Computed values

[DFT-PBEsol] Ti2W5 (space group Fmmm): ΔE_f = -0.03 eV per atom
[optB88-vdW] In2Ga2P3As (space group Pm), +1.5% biaxial strain in the (001) plane (remark: doubtful: the gap is so narrow that the bands may be crossed or inverted): calculated minimum direct band gap = 0.034 eV